Calculated properties

| crystal | space group | case | method | result |
|---|---|---|---|---|
| β-Li3BN2 | - | electrons | HSE06 + SOC | Seebeck coefficient α for a doping density of 1e+18/cm³ at 600 K -615 μV/K; Seebeck coefficient α for a doping density of 1e+19/cm³ at 600 K -417 μV/K; Seebeck coefficient α for a doping density of 1e+20/cm³ at 600 K -224 μV/K; Seebeck coefficient α for a doping density of 1e+21/cm³ at 600 K -74 μV/K |
| triclinic BaGa2GeSe6 | No. 1 | holes | r2SCAN + SOC | Seebeck coefficient α for a doping density of 1e+18/cm³ at 300 K 551 μV/K; Seebeck coefficient α for a doping density of 1e+19/cm³ at 300 K 358 μV/K; Seebeck coefficient α for a doping density of 1e+20/cm³ at 300 K 200 μV/K; Seebeck coefficient α for a doping density of 1e+21/cm³ at 300 K 93 μV/K |
| ZrRu4Al3 | P4/mmm | - | r2SCAN | energy below which phonons contribute half of the electrical resistivity at 77 K 17 meV |
| monoclinic lanthanum titanium vanadium oxide (La2TiVO6) | No. 14 | 300 K | r2SCAN+U | grain-interior phonon thermal conductivity parallel to a at 100 nm grain size 3.0 W/m-K; κ_L along b in a single 100 nm grain 2.6 W/m-K; grain-interior phonon thermal conductivity parallel to c at 100 nm grain size 3.1 W/m-K |